Formula, System, Theory, Remark, Eb/n relative to isolated adatoms (positive = attractive) [eV], E_detach (one atom to an isolated adatom) [eV], Formation energy per atom relative to the bulk metal [eV], "Average binding energy per atom of the supported cluster, free-atom reference (positive = bound) [eV]"
2-atom Zn cluster on Si(100)-(2×1):H with one H on each dimer atom, "minimum-energy configuration found, non-reacted with the surface", rev-vdW-DF2, the same calculation in r2SCAN+rVV10 missed its lab check, 0.04, 0.08, 0.91, 0.20